DFT results

When Co12TaTi3 (space group R-3m, #166) ((0001) in-plane biaxial strain of +2.4%, no out-of-plane cell relaxation) is calculated with DFT (PBE), the D(E) averaged from about 0.4 eV below to about 0.4 eV above E_F is 1.266 states/eV per atom.
We ran DFT (PBEsol) on Hg3Mg3S5Se (space group P3m1, #156) and found that its D(E) averaged from about 0.4 eV below to about 0.4 eV above E_F is 0.144 states/eV per atom.
When TaNbN2 (space group P-6) is calculated with revTPSS, the D(E) averaged from about 0.4 eV below to about 0.4 eV above E_F is 0.128 states/eV per atom.
We ran GFN1-xTB (tight binding) on Chevrel-phase Mo6NaSe8 (external pressure of 2 GPa) and found that its D(E) averaged from about 0.4 eV below to about 0.4 eV above E_F is 0.841 states/eV per atom.